DFT results

When aluminum on the indium site with added fluorine near the interface of a-HfO2 on a-In2O3 (3.0 Å into the amorphous In2O3 from interface 1) is calculated with HISS (remark: one site in one model; shallow levels aren't counted; includes a wider rearrangement of the stack), the thermodynamically stable charge state with EF at the valence band maximum of amorphous In2O3 is 1 e and the most stable charge state when EF lies at the CBM of a-In2O3 is -1 e.